compound & space group & case & functional & remark & result \\
\hline
Cd2ZnSe3 & Cmc21 & (110) surface, 8.2 Å film & GAM & - & E_vac − E_VBM 5.75 eV \\
Cs2CuAuCl2Br4 & I4/mmm, No. 139 & neutral Cs monovacancy, 30 atoms/cell & HSE06 & - & calculated maximum bandgap in the neighbourhood of the Fermi energy 1.675 eV; calculated highest occupied to lowest unoccupied eigenvalue gap 0.000 eV; largest local magnetic moment (spin contribution) 0.397 μB \\
K3NaAu2Sb2 & Pm & Pb substituting for Au, 1 in 8 & SevenNet-0+D3(BJ) (machine-learned potential) & - & substitutional energy 0.73 eV \\
CsVO3 & Pbcm, No. 57 & (010) face, 12.1 Å slab & PBEsol & - & E_vac − E_VBM 5.98 eV \\
BaEuH2Cl2 & Imma, No. 74 & - & HSE06 & - & electron effective mass m* 0.54 mₑ \\
MgZnS2 & I-42d, No. 122 & (110) face, 7.8 Å slab & HSE06 & - & calculated E_g^dir 4.019 eV \\
In2Ga4Te5Se & - & neutral Te monovacancy (site 5 of 5) in a sheet, 36 atoms/cell & HSEsol & - & E_vac − E_VBM 5.58 eV \\
Ti6NO & R-3, No. 148 & F on the O site, 1 of 4 replaced & optPBE-vdW & - & average DOS within approximately ±0.4 eV of the Fermi level 0.774 states/eV per atom \\
Ti2Se & C2/m & (110) surface, 9.8 Å film & HISS & doubtful: it includes the strain energy of another functional's geometry & surface energy σ 1.50 J/m² \\
HfCu4Al & F-43m & Ni substituting for Cu, 1 in 16 & SevenNet-0 (machine-learned potential) & - & substitutional energy -0.59 eV \\
Y4ZnGa3 & Imm2, No. 44 & (010) face, 4.3 Å slab & PBEsol & - & average DOS within approximately ±0.2 eV of the Fermi level 1.023 states/eV per atom \\
Ag3AuCu2Ga4 & Amm2, No. 38 & - & HSE06 & doubtful: it includes the strain energy of another functional's geometry & alloy formation enthalpy from the I4mm parent compounds Ag2CuGa2 and Au2CuGa2 -5.509 meV/atom \\
Cd4ZnS5 & Imm2, No. 44 & - & PET-OMat-S (machine-learned potential) & - & ΔE_f -0.67 eV atom⁻¹ \\
RbInAs & C2/m & Pb substituting for In, 1 in 12 & HSE06 & doubtful: it includes the strain energy of another functional's geometry & substitutional energy 1.04 eV \\
Sc2NiGa & P4/mmm, No. 123 & (110) face, 9.1 Å slab & HSE06 & doubtful: it includes the strain energy of another functional's geometry & surface energy σ 1.35 J/m² \\
TiCu2Ge & P4/mmm, No. 123 & neutral interstitial O, 32-atom cell, μ_i = μ_i(pure element) & PBEsol & - & ΔE_f -2.89 eV \\
Fr2NaAsBr6 & Fm-3m, No. 225 & - & PBEsol & without LO-TO splitting & ω_max(Γ) 186 cm-1 \\
D022 VAl3 & - & Cr on the vanadium site, 20% Cr substitution & r2SCAN & - & average DOS within approximately ±0.4 eV of the Fermi level 0.295 states/eV per atom; spin polarisation near the Fermi level 11.50 %; total spin magnetic moment of the cell 1.133 μB; largest local magnetic moment (spin contribution) 2.010 μB \\
CaPtP & P-6m2, No. 187 & (11-20) face, 10.0 Å slab & HISS & - & calculated band gap 0.00 eV \\
Ga5AlSb6 & Pmm2 & neutral O interstitial, 24-atom cell, from the pure elements & LDA & - & ΔE_f -2.14 eV \\
Au8Cu & I4/mmm & neutral O interstitial, 27-atom cell & HSE06 & - & average DOS within approximately ±0.4 eV of the Fermi level 0.204 states/eV per atom \\
Al2BAs3 & Imm2, No. 44 & Se on the As site (next to 2 Al and 2 B), 1 of 27 replaced & LDA & doubtful: the moment doesn't fit the electron count, so bands are partly filled on this k-mesh & total spin magnetic moment of the cell 0.697 μB; largest local magnetic moment (spin contribution) 0.408 μB \\
Sc3GeTe2 & Fddd & - & r2SCAN & - & lattice constant a 8.200 Å; unit-cell edge length b 11.56 Å; cell length c 24.38 Å; volumetric mass density 5.321 g/cm³; mean nearest-neighbor separation 2.779 Å; shortest interatomic contact 2.707 Å \\
AgAuC2N2S2 & Cc, No. 9 & - & r2SCAN & - & ΔE_f 0.20 eV atom⁻¹ \\
Ti6BP2 & P-62m & - & PBEsol & - & average DOS within approximately ±0.4 eV of the Fermi level 0.476 states/eV per atom \\
MgIr2O6 & P4_2/mnm, No. 136 & - & r2SCAN & - & calculated band gap 0.00 eV \\
MgAg8In2 & C2/m, No. 12 & (110) face, 8.1 Å slab & LDA & - & E_vac − E_F 4.20 eV \\
Mn3Ni & I4/mmm, No. 139 & - & r2SCAN & doubtful & average DOS within approximately ±0.4 eV of the Fermi level 0.629 states/eV per atom; spin polarisation near the Fermi level -27.81 %; largest local magnetic moment (spin contribution) 3.681 μB \\
Hf2Nb2CN2 & Imm2, No. 44 & (100) face, 11.0 Å slab & TASK & - & average DOS within approximately ±0.2 eV of the Fermi level 0.376 states/eV per atom \\
Fe2Co2PtNi & P-3m1 & - & HSE06 & - & magnetic moment per atom 1.80 μB per atom \\
BeHgZn3Te5 & Imm2, No. 44 & (100) face, 8.5 Å slab & N12 & - & conduction band minimum below the vacuum level 3.45 eV \\
WRhPt3Ni & Cmcm & (110) surface, 8.1 Å film & TM & doubtful: it includes the strain energy of another functional's geometry & surface energy σ 2.80 J/m² \\